Relaxed structures from a DFT study of bis(ethylcyclopentadienyl)ruthenium adsorbed on β-Si3N4(0001) with 6.0 Cl and 6.0 NH per nm²

They can include metastable forms and reference structures, such as a clean host or a free molecule. Learned potentials proposed many of the starting structures, and made any amorphous part.

A slab (C14Cl9H45N60RuSi45), relaxed in r2SCAN+rVV10 with the first 60 atoms held:
174
Lattice="13.1581 0 0 -6.5791 11.3953 0 0 0 30" pbc="T T F"
H 10.907 0.976 6
H 6.859 1.361 6
H 1.971 1.461 6
H 4.328 4.775 6
H 0.28 5.159 6
H 8.55 5.26 6
H -2.251 8.573 6
H 6.859 8.958 6
H 1.971 9.058 6
H 4.546 1.866 6.36
H -0.657 2.727 6.36
H 9.268 3.005 6.359
H -2.033 5.664 6.36
H 5.922 6.525 6.36
H 2.69 6.803 6.359
H 4.546 9.463 6.36
H -0.657 10.323 6.36
H -3.89 10.602 6.359
N 8.772 0 7.197
Si 10.487 0.212 7.197
Si 7.731 1.378 7.197
Si 1.52 2.207 7.197
N -0.203 2.392 7.197
N 4.609 2.426 7.197
N 8.752 2.779 7.197
N 2.193 3.798 7.197
Si 3.908 4.011 7.197
Si 1.152 5.177 7.197
Si 8.099 6.006 7.197
N -1.97 6.225 7.197
N 6.376 6.19 7.197
N 2.173 6.577 7.197
N -4.386 7.597 7.197
Si -2.672 7.809 7.197
Si 7.731 8.975 7.197
Si 1.52 9.804 7.197
N -0.203 9.989 7.197
N 4.609 10.023 7.197
N -4.406 10.375 7.197
N 4.386 0 8.649
N 10.985 1.02 8.649
N 1.97 1.372 8.649
N 6.782 1.406 8.649
Si 5.059 1.591 8.649
Si -1.152 2.42 8.649
Si 9.251 3.586 8.649
N -2.193 3.798 8.649
N 4.406 4.818 8.649
N 0.203 5.205 8.649
N 8.549 5.171 8.649
Si -1.52 5.39 8.649
Si 5.427 6.218 8.649
Si 2.672 7.384 8.649
N 4.386 7.597 8.649
N -2.173 8.617 8.649
N 1.97 8.969 8.649
N 6.782 9.003 8.649
Si 5.059 9.188 8.649
Si -1.152 10.017 8.649
Si -3.908 11.183 8.649
N 8.772 0 10.105
Si 10.488 0.206 10.098
Si 7.736 1.384 10.098
Si 1.512 2.21 10.096
N -0.214 2.39 10.097
N 4.618 2.418 10.098
N 8.754 2.79 10.098
N 2.193 3.799 10.104
Si 3.91 4.004 10.099
Si 1.157 5.183 10.098
Si 8.092 6.008 10.099
N -1.961 6.218 10.098
N 6.365 6.187 10.098
N 2.176 6.588 10.098
N -4.386 7.597 10.105
Si -2.669 7.803 10.099
Si 7.736 8.98 10.098
Si 1.513 9.806 10.099
N -0.214 9.986 10.098
N 4.617 10.016 10.098
N -4.403 10.386 10.097
N 1.983 1.382 11.545
N 6.785 8.985 11.549
N 4.385 -0.001 11.65
N 10.969 1.026 11.55
N 6.786 1.389 11.551
Si 5.069 1.587 11.559
Si -1.161 2.415 11.556
Si 9.249 3.597 11.557
N -2.193 3.8 11.646
N 4.389 4.824 11.551
N 0.207 5.188 11.55
N 8.562 5.182 11.551
Si -1.51 5.387 11.558
Si 5.419 6.211 11.558
Si 2.67 7.395 11.558
N 4.387 7.597 11.648
N -2.189 8.622 11.552
N 1.984 8.981 11.551
Si 5.069 9.184 11.557
Si -1.159 10.01 11.559
Si -3.91 11.192 11.557
N -0.142 2.396 12.919
N 4.58 2.481 12.923
N 8.723 2.725 12.922
N 6.438 6.187 12.923
N -2 6.278 12.923
N 2.143 6.524 12.923
N -0.14 9.991 12.923
N 4.579 10.078 12.921
N -4.439 10.318 12.921
Si 10.466 0.221 12.993
Si 7.736 1.357 12.993
Si 1.536 2.223 12.984
Si 3.887 4.018 12.994
Si 1.157 5.155 12.992
Si 8.117 6.019 12.994
Si -2.692 7.817 12.995
Si 7.734 8.949 12.991
Si 1.539 9.82 12.995
N 8.774 0.001 13.062
N 2.194 3.798 13.059
N -4.386 7.595 13.062
H 4.582 1.956 13.789
H -0.596 2.662 13.783
H 9.18 2.99 13.786
H -2.001 5.75 13.787
H 5.981 6.454 13.786
H 2.595 6.791 13.788
H 4.574 9.548 13.784
H -0.596 10.251 13.788
H -3.973 10.573 13.784
Cl 10.975 1.099 14.798
Cl 2.053 1.341 14.774
Cl 6.725 1.353 14.797
Cl 4.387 4.892 14.802
Cl 0.149 5.147 14.798
Cl 8.629 5.146 14.799
Cl -2.189 8.701 14.795
Cl 2.049 8.946 14.798
Cl 6.712 8.937 14.791
H 4.23 0.302 16.205
H 2.336 3.459 16.662
H -4.921 10.682 16.793
H 0.263 1.592 16.96
H -4.066 9.189 17.094
C 4.273 0.202 17.279
H -0.731 3.88 17.317
H 11.222 2.609 17.574
C -4.426 10.104 17.58
C 2.367 3.291 17.728
H 6.136 1.33 17.814
C 0.114 1.987 17.968
C -1.003 3.034 17.951
C 5.287 0.742 18.128
C -3.251 10.881 18.086
H 6.843 9.263 18.221
H 4.237 4.359 18.347
C 1.398 2.554 18.483
H -0.189 1.143 18.593
C 3.371 3.774 18.621
Ru 3.358 1.595 18.685
C -5.433 9.733 18.659
H -1.188 3.421 18.955
H -5.754 10.618 19.211
H -5.004 9.029 19.375
C -2.805 10.991 19.443
C 4.976 0.367 19.47
C 1.818 2.591 19.853
C 3.031 3.342 19.939
H 5.546 0.622 20.35
H -3.297 10.564 20.304
H 1.297 2.129 20.679
H 3.592 3.542 20.839

A slab (C14Cl9H45N60RuSi45), relaxed in r2SCAN+rVV10 with the first 60 atoms held:
174
Lattice="13.1581 0 0 -6.5791 11.3953 0 0 0 30" pbc="T T F"
H 10.907 0.976 6
H 6.859 1.361 6
H 1.971 1.461 6
H 4.328 4.775 6
H 0.28 5.159 6
H 8.55 5.26 6
H -2.251 8.573 6
H 6.859 8.958 6
H 1.971 9.058 6
H 4.546 1.866 6.36
H -0.657 2.727 6.36
H 9.268 3.005 6.359
H -2.033 5.664 6.36
H 5.922 6.525 6.36
H 2.69 6.803 6.359
H 4.546 9.463 6.36
H -0.657 10.323 6.36
H -3.89 10.602 6.359
N 8.772 0 7.197
Si 10.487 0.212 7.197
Si 7.731 1.378 7.197
Si 1.52 2.207 7.197
N -0.203 2.392 7.197
N 4.609 2.426 7.197
N 8.752 2.779 7.197
N 2.193 3.798 7.197
Si 3.908 4.011 7.197
Si 1.152 5.177 7.197
Si 8.099 6.006 7.197
N -1.97 6.225 7.197
N 6.376 6.19 7.197
N 2.173 6.577 7.197
N -4.386 7.597 7.197
Si -2.672 7.809 7.197
Si 7.731 8.975 7.197
Si 1.52 9.804 7.197
N -0.203 9.989 7.197
N 4.609 10.023 7.197
N -4.406 10.375 7.197
N 4.386 0 8.649
N 10.985 1.02 8.649
N 1.97 1.372 8.649
N 6.782 1.406 8.649
Si 5.059 1.591 8.649
Si -1.152 2.42 8.649
Si 9.251 3.586 8.649
N -2.193 3.798 8.649
N 4.406 4.818 8.649
N 0.203 5.205 8.649
N 8.549 5.171 8.649
Si -1.52 5.39 8.649
Si 5.427 6.218 8.649
Si 2.672 7.384 8.649
N 4.386 7.597 8.649
N -2.173 8.617 8.649
N 1.97 8.969 8.649
N 6.782 9.003 8.649
Si 5.059 9.188 8.649
Si -1.152 10.017 8.649
Si -3.908 11.183 8.649
N 8.772 0 10.104
Si 10.489 0.206 10.098
Si 7.736 1.384 10.097
Si 1.512 2.209 10.099
N -0.215 2.389 10.099
N 4.616 2.418 10.097
N 8.755 2.79 10.1
N 2.192 3.799 10.105
Si 3.909 4.004 10.099
Si 1.156 5.183 10.098
Si 8.092 6.007 10.099
N -1.961 6.217 10.098
N 6.365 6.187 10.097
N 2.176 6.588 10.097
N -4.386 7.597 10.103
Si -2.67 7.802 10.098
Si 7.736 8.981 10.098
Si 1.513 9.806 10.098
N -0.214 9.985 10.097
N 4.618 10.016 10.097
N -4.404 10.387 10.098
N 6.784 1.385 11.546
N 1.985 8.98 11.549
N 10.967 1.026 11.551
N 1.981 1.384 11.552
Si 5.068 1.586 11.555
Si -1.162 2.414 11.559
Si 9.245 3.596 11.563
N 4.39 4.824 11.551
N 0.206 5.19 11.552
N 8.562 5.183 11.551
Si -1.511 5.386 11.559
Si 5.421 6.212 11.557
Si 2.673 7.396 11.555
N 4.388 7.597 11.644
N -2.19 8.622 11.551
N 6.786 8.988 11.55
Si 5.07 9.184 11.555
Si -1.16 10.008 11.557
Si -3.911 11.194 11.558
N -2.194 11.394 11.648
N 10.962 3.799 11.652
N -0.143 2.396 12.924
N 4.574 2.479 12.919
N 8.711 2.724 12.928
N 6.438 6.194 12.921
N -2 6.279 12.925
N 2.149 6.525 12.92
N -0.141 9.981 12.921
N 4.577 10.074 12.92
N -4.439 10.325 12.924
Si 10.464 0.217 12.99
Si 7.73 1.351 12.989
Si 1.536 2.225 12.993
Si 3.887 4.019 12.993
Si 1.159 5.159 12.991
Si 8.118 6.023 12.995
Si -2.694 7.818 12.993
Si 7.735 8.954 12.992
Si 1.538 9.817 12.992
N 2.193 3.801 13.061
N -4.386 7.601 13.056
N 2.192 11.394 13.06
H 4.568 1.949 13.78
H -0.599 2.666 13.787
H 9.142 3.006 13.8
H -2.019 5.746 13.785
H 5.981 6.451 13.787
H 2.606 6.788 13.783
H 4.583 9.548 13.785
H -0.597 10.248 13.784
H -3.978 10.585 13.787
Cl 10.974 1.088 14.795
Cl 6.69 1.312 14.777
Cl 2.044 1.353 14.8
Cl 4.396 4.889 14.799
Cl 0.159 5.171 14.8
Cl 8.628 5.156 14.792
Cl -2.193 8.697 14.799
Cl 2.048 8.947 14.799
Cl 6.723 8.947 14.797
H -1.843 3.907 16.3
H 8.827 1.956 16.651
C 8.665 2.863 17.213
C -2.006 3.612 17.345
H 11.422 2.553 17.402
H 6.435 2.937 17.448
C 7.401 3.381 17.635
C 9.696 3.756 17.655
H 7.622 0.139 17.855
H -0.042 4.239 18.011
H 1.464 9.819 17.965
H -1.266 5.502 18.117
C -1.09 4.432 18.244
C 7.643 4.597 18.343
C 9.053 4.83 18.352
C 1.273 10.722 18.547
H 6.893 5.231 18.791
H 9.549 5.671 18.811
H 3.37 11.166 18.784
H 0.386 10.54 19.157
H -1.263 4.185 19.294
Ru 8.635 2.943 19.373
C 2.478 11.076 19.411
H 2.677 10.252 20.108
C 8.9 0.946 20.197
H 11.017 1.636 20.425
H 6.692 1.112 20.548
C 9.969 1.792 20.64
C 7.683 1.507 20.706
C 8.001 2.687 21.446
C 9.417 2.864 21.407
H 7.294 3.331 21.947
H 9.971 3.663 21.875

A slab (C14Cl9H45N60RuSi45), relaxed in r2SCAN+rVV10 with the first 60 atoms held:
174
Lattice="13.1581 0 0 -6.5791 11.3953 0 0 0 30" pbc="T T F"
H 10.907 0.976 6
H 6.859 1.361 6
H 1.971 1.461 6
H 4.328 4.775 6
H 0.28 5.159 6
H 8.55 5.26 6
H -2.251 8.573 6
H 6.859 8.958 6
H 1.971 9.058 6
H 4.546 1.866 6.36
H -0.657 2.727 6.36
H 9.268 3.005 6.359
H -2.033 5.664 6.36
H 5.922 6.525 6.36
H 2.69 6.803 6.359
H 4.546 9.463 6.36
H -0.657 10.323 6.36
H -3.89 10.602 6.359
N 8.772 0 7.197
Si 10.487 0.212 7.197
Si 7.731 1.378 7.197
Si 1.52 2.207 7.197
N -0.203 2.392 7.197
N 4.609 2.426 7.197
N 8.752 2.779 7.197
N 2.193 3.798 7.197
Si 3.908 4.011 7.197
Si 1.152 5.177 7.197
Si 8.099 6.006 7.197
N -1.97 6.225 7.197
N 6.376 6.19 7.197
N 2.173 6.577 7.197
N -4.386 7.597 7.197
Si -2.672 7.809 7.197
Si 7.731 8.975 7.197
Si 1.52 9.804 7.197
N -0.203 9.989 7.197
N 4.609 10.023 7.197
N -4.406 10.375 7.197
N 4.386 0 8.649
N 10.985 1.02 8.649
N 1.97 1.372 8.649
N 6.782 1.406 8.649
Si 5.059 1.591 8.649
Si -1.152 2.42 8.649
Si 9.251 3.586 8.649
N -2.193 3.798 8.649
N 4.406 4.818 8.649
N 0.203 5.205 8.649
N 8.549 5.171 8.649
Si -1.52 5.39 8.649
Si 5.427 6.218 8.649
Si 2.672 7.384 8.649
N 4.386 7.597 8.649
N -2.173 8.617 8.649
N 1.97 8.969 8.649
N 6.782 9.003 8.649
Si 5.059 9.188 8.649
Si -1.152 10.017 8.649
Si -3.908 11.183 8.649
N 8.772 0 10.104
Si 10.488 0.205 10.099
Si 7.736 1.384 10.098
Si 1.512 2.209 10.098
N -0.214 2.388 10.098
N 4.618 2.419 10.097
N 8.755 2.79 10.098
N 2.193 3.798 10.104
Si 3.909 4.004 10.098
Si 1.157 5.182 10.097
Si 8.091 6.008 10.099
N -1.963 6.217 10.097
N 6.364 6.187 10.098
N 2.176 6.588 10.099
N -4.386 7.597 10.105
Si -2.67 7.803 10.099
Si 7.735 8.981 10.099
Si 1.513 9.806 10.098
N -0.214 9.986 10.097
N 4.618 10.015 10.099
N -4.404 10.387 10.097
N 4.389 4.824 11.55
N 0.205 5.186 11.547
N 1.983 8.981 11.549
N 4.386 0.001 11.644
N 10.968 1.026 11.551
N 1.983 1.383 11.55
N 6.786 1.391 11.55
Si 5.07 1.587 11.556
Si -1.161 2.412 11.557
Si 9.248 3.597 11.558
N -2.194 3.798 11.648
N 8.561 5.183 11.552
Si -1.511 5.385 11.556
Si 5.419 6.212 11.559
Si 2.668 7.396 11.559
N -2.189 8.622 11.551
N 6.786 8.987 11.552
Si 5.07 9.184 11.56
Si -1.16 10.011 11.556
Si -3.908 11.194 11.556
N 4.385 7.597 11.651
N -0.142 2.388 12.922
N 4.578 2.478 12.921
N 8.72 2.727 12.924
N 6.437 6.191 12.924
N -2.001 6.278 12.921
N 2.137 6.524 12.924
N -0.142 9.993 12.919
N 4.578 10.077 12.925
N -4.432 10.323 12.922
Si 10.464 0.22 12.993
Si 7.735 1.357 12.993
Si 1.536 2.22 12.993
Si 3.885 4.016 12.988
Si 1.155 5.151 12.987
Si 8.117 6.023 12.994
Si -2.692 7.817 12.994
Si 7.737 8.956 12.996
Si 1.536 9.821 12.991
N 8.772 0.002 13.058
N 2.192 3.797 13.057
N -4.384 7.598 13.061
H 4.578 1.951 13.785
H -0.599 2.651 13.786
H 9.175 2.992 13.788
H -2.01 5.747 13.783
H 5.984 6.469 13.786
H 2.586 6.792 13.791
H 4.588 9.554 13.791
H -0.6 10.251 13.784
H -3.978 10.589 13.786
Cl 10.965 1.097 14.801
Cl 2.045 1.353 14.801
Cl 6.724 1.351 14.798
Cl 4.386 4.89 14.795
Cl 0.132 5.126 14.785
Cl 8.625 5.15 14.8
Cl -2.182 8.687 14.801
Cl 2.038 8.953 14.794
Cl 6.73 8.955 14.797
H 4.352 7.477 16.118
H 0.738 7.192 16.639
H 3.895 10.036 16.87
C 4.449 7.874 17.118
H 1.983 4.798 17.217
C 4.207 9.227 17.514
H 4.579 5.12 17.623
H -0.482 4.456 17.674
C 0.912 7.318 17.696
H 6.252 5.586 17.838
H 0.463 3 18.015
H 0.421 9.477 18.034
C 1.579 4.856 18.233
C 0.29 4.034 18.32
C 5.251 5.679 18.28
C 4.848 7.121 18.27
C 0.739 8.526 18.436
C 1.356 6.29 18.591
Ru 2.827 7.898 18.558
H 2.335 4.426 18.895
C 4.448 9.317 18.918
H -0.1 4.03 19.34
C 4.84 8.025 19.382
H 4.345 10.205 19.523
H 5.466 3.982 19.61
C 5.25 5.049 19.667
C 1.068 8.256 19.799
C 1.445 6.88 19.894
H 4.278 5.18 20.148
H 6.005 5.505 20.311
H 5.081 7.77 20.403
H 1.042 8.965 20.612
H 1.752 6.368 20.794

A slab (C14Cl9H45N60RuSi45), relaxed in r2SCAN+rVV10 with the first 60 atoms held:
174
Lattice="13.1581 0 0 -6.5791 11.3953 0 0 0 30" pbc="T T F"
H 10.907 0.976 6
H 6.859 1.361 6
H 1.971 1.461 6
H 4.328 4.775 6
H 0.28 5.159 6
H 8.55 5.26 6
H -2.251 8.573 6
H 6.859 8.958 6
H 1.971 9.058 6
H 4.546 1.866 6.36
H -0.657 2.727 6.36
H 9.268 3.005 6.359
H -2.033 5.664 6.36
H 5.922 6.525 6.36
H 2.69 6.803 6.359
H 4.546 9.463 6.36
H -0.657 10.323 6.36
H -3.89 10.602 6.359
N 8.772 0 7.197
Si 10.487 0.212 7.197
Si 7.731 1.378 7.197
Si 1.52 2.207 7.197
N -0.203 2.392 7.197
N 4.609 2.426 7.197
N 8.752 2.779 7.197
N 2.193 3.798 7.197
Si 3.908 4.011 7.197
Si 1.152 5.177 7.197
Si 8.099 6.006 7.197
N -1.97 6.225 7.197
N 6.376 6.19 7.197
N 2.173 6.577 7.197
N -4.386 7.597 7.197
Si -2.672 7.809 7.197
Si 7.731 8.975 7.197
Si 1.52 9.804 7.197
N -0.203 9.989 7.197
N 4.609 10.023 7.197
N -4.406 10.375 7.197
N 4.386 0 8.649
N 10.985 1.02 8.649
N 1.97 1.372 8.649
N 6.782 1.406 8.649
Si 5.059 1.591 8.649
Si -1.152 2.42 8.649
Si 9.251 3.586 8.649
N -2.193 3.798 8.649
N 4.406 4.818 8.649
N 0.203 5.205 8.649
N 8.549 5.171 8.649
Si -1.52 5.39 8.649
Si 5.427 6.218 8.649
Si 2.672 7.384 8.649
N 4.386 7.597 8.649
N -2.173 8.617 8.649
N 1.97 8.969 8.649
N 6.782 9.003 8.649
Si 5.059 9.188 8.649
Si -1.152 10.017 8.649
Si -3.908 11.183 8.649
N 8.772 0 10.105
Si 10.488 0.205 10.098
Si 7.736 1.384 10.098
Si 1.513 2.209 10.098
N -0.214 2.388 10.097
N 4.617 2.418 10.099
N 8.755 2.789 10.096
N 2.193 3.798 10.104
Si 3.909 4.003 10.097
Si 1.157 5.182 10.098
Si 8.092 6.008 10.098
N -1.962 6.218 10.097
N 6.365 6.187 10.097
N 2.176 6.588 10.097
N -4.386 7.597 10.104
Si -2.669 7.803 10.099
Si 7.736 8.981 10.098
Si 1.512 9.806 10.098
N -0.215 9.986 10.1
N 4.617 10.015 10.098
N -4.403 10.387 10.099
N 4.388 4.825 11.548
N 8.561 5.181 11.55
N 1.983 8.981 11.55
N 10.969 1.025 11.55
N 1.983 1.383 11.551
N 6.786 1.389 11.55
Si 5.07 1.587 11.559
Si -1.16 2.413 11.556
Si 9.251 3.597 11.554
N -2.192 3.799 11.643
N 0.206 5.188 11.55
Si -1.51 5.386 11.556
Si 5.418 6.211 11.556
Si 2.669 7.395 11.557
N 4.385 7.597 11.648
N -2.19 8.621 11.553
N 6.785 8.986 11.55
Si 5.069 9.184 11.557
Si -1.16 10.008 11.561
Si -3.91 11.192 11.56
N 4.385 0 11.652
N -0.143 2.393 12.922
N 4.581 2.483 12.924
N 8.729 2.724 12.918
N 6.436 6.187 12.921
N -2.003 6.275 12.922
N 2.14 6.524 12.922
N -0.141 9.988 12.927
N 4.581 10.078 12.922
N -4.44 10.321 12.926
Si 10.466 0.22 12.992
Si 7.74 1.358 12.989
Si 1.535 2.224 12.991
Si 3.884 4.02 12.989
Si 1.154 5.155 12.992
Si 8.115 6.018 12.993
Si -2.694 7.814 12.996
Si 7.734 8.949 12.993
Si 1.538 9.82 12.992
N 8.774 0 13.057
N 2.192 3.799 13.058
N 8.77 7.593 13.058
H 4.584 1.957 13.789
H -0.6 2.659 13.785
H 9.18 2.992 13.783
H -1.998 5.748 13.786
H 5.981 6.455 13.784
H 2.602 6.784 13.784
H 4.582 9.55 13.786
H -0.602 10.233 13.795
H -3.967 10.569 13.786
Cl 10.967 1.096 14.8
Cl 2.041 1.353 14.798
Cl 6.746 1.366 14.798
Cl 4.377 4.91 14.789
Cl 0.145 5.149 14.798
Cl 8.614 5.143 14.801
Cl -2.2 8.692 14.795
Cl 2.058 8.945 14.794
Cl 6.716 8.932 14.795
H 4.469 0.502 16.264
H 0.1 10.346 16.55
H 6.21 3.376 16.723
H -4.991 10.648 16.867
C -1.868 11.272 17.111
H 6.071 5.799 17.247
C -0.705 10.452 17.26
H 4.765 3.688 17.666
C 5.858 3.682 17.711
H 8.239 1.933 17.879
C -5.137 10.824 17.934
H 2.505 1.311 18.001
C 6.374 5.09 18.02
H 7.464 5.099 18.074
H -6.123 11.271 18.07
C -2.68 11.131 18.282
H -5.129 9.851 18.43
C 2.546 0.333 18.489
C -0.798 9.791 18.522
C 7.527 1.933 18.693
C 6.309 2.686 18.728
Ru 5.847 0.553 18.831
H -0.074 9.103 18.931
H 5.99 5.444 18.979
C -2.01 10.209 19.15
H 2.383 0.508 19.556
C 7.635 1.183 19.904
C 5.67 2.396 19.976
H -2.368 9.891 20.118
H 8.44 0.517 20.17
H 4.731 2.813 20.309
C 6.483 1.47 20.699
H 6.268 1.06 21.674

A slab (C14Cl9H45N60RuSi45), relaxed in r2SCAN+rVV10 with the first 60 atoms held:
174
Lattice="13.1581 0 0 -6.5791 11.3953 0 0 0 30" pbc="T T F"
H 10.907 0.976 6
H 6.859 1.361 6
H 1.971 1.461 6
H 4.328 4.775 6
H 0.28 5.159 6
H 8.55 5.26 6
H -2.251 8.573 6
H 6.859 8.958 6
H 1.971 9.058 6
H 4.546 1.866 6.36
H -0.657 2.727 6.36
H 9.268 3.005 6.359
H -2.033 5.664 6.36
H 5.922 6.525 6.36
H 2.69 6.803 6.359
H 4.546 9.463 6.36
H -0.657 10.323 6.36
H -3.89 10.602 6.359
N 8.772 0 7.197
Si 10.487 0.212 7.197
Si 7.731 1.378 7.197
Si 1.52 2.207 7.197
N -0.203 2.392 7.197
N 4.609 2.426 7.197
N 8.752 2.779 7.197
N 2.193 3.798 7.197
Si 3.908 4.011 7.197
Si 1.152 5.177 7.197
Si 8.099 6.006 7.197
N -1.97 6.225 7.197
N 6.376 6.19 7.197
N 2.173 6.577 7.197
N -4.386 7.597 7.197
Si -2.672 7.809 7.197
Si 7.731 8.975 7.197
Si 1.52 9.804 7.197
N -0.203 9.989 7.197
N 4.609 10.023 7.197
N -4.406 10.375 7.197
N 4.386 0 8.649
N 10.985 1.02 8.649
N 1.97 1.372 8.649
N 6.782 1.406 8.649
Si 5.059 1.591 8.649
Si -1.152 2.42 8.649
Si 9.251 3.586 8.649
N -2.193 3.798 8.649
N 4.406 4.818 8.649
N 0.203 5.205 8.649
N 8.549 5.171 8.649
Si -1.52 5.39 8.649
Si 5.427 6.218 8.649
Si 2.672 7.384 8.649
N 4.386 7.597 8.649
N -2.173 8.617 8.649
N 1.97 8.969 8.649
N 6.782 9.003 8.649
Si 5.059 9.188 8.649
Si -1.152 10.017 8.649
Si -3.908 11.183 8.649
N 8.772 0 10.106
Si 10.488 0.205 10.096
Si 7.735 1.384 10.099
Si 1.513 2.21 10.098
N -0.214 2.39 10.096
N 4.618 2.418 10.098
N 8.754 2.79 10.098
N 2.193 3.799 10.106
Si 3.91 4.004 10.099
Si 1.156 5.183 10.098
Si 8.092 6.008 10.099
N -1.962 6.217 10.098
N 6.364 6.187 10.098
N 2.176 6.588 10.098
N -4.386 7.597 10.105
Si -2.67 7.803 10.099
Si 7.736 8.981 10.098
Si 1.512 9.806 10.099
N -0.214 9.985 10.098
N 4.617 10.015 10.097
N -4.403 10.387 10.098
N 10.969 1.027 11.544
N 1.983 1.383 11.55
N 4.386 0 11.649
N 6.786 1.389 11.551
Si 5.069 1.587 11.558
Si -1.16 2.415 11.554
Si 9.247 3.597 11.559
N -2.194 3.8 11.647
N 4.389 4.823 11.552
N 0.206 5.189 11.55
N 8.561 5.183 11.551
Si -1.511 5.387 11.558
Si 5.419 6.211 11.558
Si 2.669 7.395 11.558
N 4.385 7.596 11.648
N -2.19 8.623 11.551
N 1.984 8.981 11.551
N 6.785 8.986 11.551
Si 5.068 9.183 11.557
Si -1.159 10.009 11.559
Si -3.909 11.193 11.558
N -0.14 2.4 12.916
N 4.576 2.479 12.923
N 8.72 2.726 12.924
N 6.437 6.191 12.923
N -2.004 6.279 12.922
N 2.141 6.523 12.923
N -0.139 9.989 12.923
N 4.576 10.077 12.919
N -4.437 10.322 12.922
Si 10.468 0.223 12.986
Si 7.734 1.356 12.994
Si 1.537 2.223 12.991
Si 3.886 4.019 12.995
Si 1.155 5.154 12.992
Si 8.116 6.022 12.993
Si -2.694 7.818 12.994
Si 7.734 8.954 12.993
Si 1.54 9.82 12.994
N 8.774 0.002 13.065
N 2.193 3.799 13.063
N -4.387 7.598 13.061
H 4.577 1.951 13.787
H -0.595 2.672 13.778
H 9.178 2.988 13.788
H -2.007 5.75 13.785
H 5.98 6.455 13.787
H 2.601 6.785 13.786
H 4.576 9.553 13.785
H -0.596 10.253 13.787
H -3.977 10.582 13.785
Cl 10.992 1.106 14.774
Cl 2.034 1.344 14.795
Cl 6.718 1.348 14.795
Cl 4.387 4.895 14.801
Cl 0.137 5.147 14.794
Cl 8.626 5.148 14.798
Cl -2.192 8.697 14.797
Cl 2.052 8.946 14.799
Cl 6.721 8.951 14.798
H 9.058 0.1 16.485
H -0.437 2.528 16.644
H 9.721 2.855 16.729
H 6.192 11.254 16.804
H 8.014 3.023 17.071
H 1.409 4.039 17.35
C 8.99 2.865 17.545
C 9.008 0.252 17.551
H 1.902 2.363 17.612
C -0.247 2.669 17.712
C 12.657 0.075 17.856
C 1.197 3.135 17.923
H 9.368 4.963 17.941
H -0.935 3.449 18.052
C 8.994 1.523 18.212
H 2.326 9.556 18.345
C -0.518 1.387 18.431
C 9.282 4.024 18.489
C 2.342 10.618 18.536
H 5.92 9.438 18.786
Ru 10.741 0.377 18.87
C 5.939 10.51 18.904
H 1.382 3.346 18.978
H 10.214 3.857 19.033
H 8.485 4.143 19.225
C 8.899 1.262 19.618
C -0.668 1.223 19.847
C 2.276 11.244 19.817
C 5.84 11.222 20.139
H 8.865 2.007 20.398
H -0.705 2.024 20.571
H 2.204 10.74 20.769
H 5.729 10.782 21.118
